- Ta (bcc) sigma-5 (310)[001] symmetric tilt boundary containing C, one solute atom per 1.04 nm²: r²SCAN (remark: this method missed its lab check) segregation energy from an interstitial site in bulk Ta (negative if bound) (most stable site) -0.88 eV